Computed values

1. La₃ScO in No. 221: r²SCAN average DOS within approximately ±0.2 eV of the Fermi level 0.909 states/eV per atom, isotropically averaged Drude plasma energy 4.250 eV, bulk resistivity × MFP, directional mean 13.13 10⁻¹⁶ Ω m²
2. Ni2AlSi in Fm-3m, on the lattice of Ru2AlSi: r²SCAN average DOS within approximately ±0.2 eV of the Fermi level 0.323 states/eV per atom, ⟨vF⟩ 7.687 10⁵ m/s, largest local magnetic moment (spin contribution) 0.000 μB
3. Al₂NiSi in No. 194: LDA average DOS within approximately ±0.2 eV of the Fermi level 0.468 states/eV per atom
4. BaIrGe in No. 129, under biaxial strain of -1.5% in the (001) plane: HSE06 average DOS within approximately ±0.2 eV of the Fermi level 0.529 states/eV per atom, elastic strain energy 5.598 meV atom⁻¹, average in-plane stress (tensile positive) -2.119 GPa
5. Ti3Ir2AuGa2Al in Amm2: PBEsol average DOS within approximately ±0.2 eV of the Fermi level 0.455 states/eV per atom, Hill shear modulus 86.95 GPa, Hill Young's modulus EH 225.1 GPa, VRH Poisson's ratio 0.294, speed of sound (longitudinal, polycrystalline) 5.249 km/s, S-wave velocity of the polycrystalline material 2.833 km/s
6. Be₂Nb in No. 191: PBEsol average DOS within approximately ±0.2 eV of the Fermi level 0.373 states/eV per atom, ⟨vF⟩ 4.869 10⁵ m/s, Hill shear modulus 133.0 GPa, Hill Young's modulus EH 314.4 GPa, elastic stiffness coefficient c11 314.6 GPa, elastic stiffness coefficient c12 33.87 GPa
7. Ge₅C in No. 119: GFN1-xTB (tight binding) average DOS within approximately ±0.2 eV of the Fermi level 0.059 states/eV per atom
8. CuZnSb in No. 63, using the CuZnBi cell parameters: r²SCAN average DOS within approximately ±0.2 eV of the Fermi level 0.271 states/eV per atom
9. TaZr3Ga2 in Fmm2: SCAN (remark: doubtful: the average over energy may be far from the value at the Fermi level itself, and can even change the other way) average DOS within approximately ±0.2 eV of the Fermi level 0.698 states/eV per atom
10. CuIn₂SnBi in No. 156: HSE06 average DOS within approximately ±0.2 eV of the Fermi level 0.433 states/eV per atom
11. TiPd₂In in No. 225: r²SCAN average DOS within approximately ±0.2 eV of the Fermi level 0.800 states/eV per atom, ⟨vF⟩ 3.373 10⁵ m/s
12. MoIr in No. 123: PBEsol average DOS within approximately ±0.2 eV of the Fermi level 0.525 states/eV per atom, ⟨vF⟩ 7.244 10⁵ m/s, isotropically averaged Drude plasma energy 7.590 eV, unscreened plasma energy in the basal plane 7.826 eV, unscreened plasma frequency along c 7.093 eV, bulk resistivity × MFP, directional mean 7.308 10⁻¹⁶ Ω m²
13. Zr₅Mo in No. 12, +2.4% (001) biaxial strain, out-of-plane dimension fixed: HSE06 average DOS within approximately ±0.2 eV of the Fermi level 0.941 states/eV per atom, elastic strain energy 17.91 meV atom⁻¹, average in-plane stress (tensile positive) 5.196 GPa
14. MoIr₅ in No. 65: r2SCAN+SOC average DOS within approximately ±0.2 eV of the Fermi level 0.687 states/eV per atom
15. Mn₃Co₄Ge in No. 139, under biaxial strain of -0.8% in the (100) plane: PBEsol average DOS within approximately ±0.2 eV of the Fermi level 0.578 states/eV per atom, spin polarization around the Fermi energy 97.76 %, largest local magnetic moment (spin contribution) 2.885 μB, elastic strain energy 1.990 meV atom⁻¹, average in-plane stress (tensile positive) -3.677 GPa
16. Pd₂Ni₃In₃ in No. 189: SCAN average DOS within approximately ±0.2 eV of the Fermi level 0.475 states/eV per atom